We ran DFT (r2SCAN) on a vacancy of C in 3C-SiC in F-43m (net spin 0 μB at charge +2 and 1 μB at charge +1) and found that its total mass-weighted distortion ΔQ (+2/+1) is 1.56 amu^½ Å and its ΔR_max between charge states +2 and +1 is 0.12 angstrom.
We ran hybrid DFT (HSE06) on B replacing Ga paired with As replacing N in hexagonal GaN (total magnetic moment 1 μB for q = +1 and 0 μB for q = 0) and found that its total mass-weighted distortion ΔQ (+1/0) is 1.25 amu^½ Å and its ΔR_max between charge states +1 and 0 is 0.14 angstrom.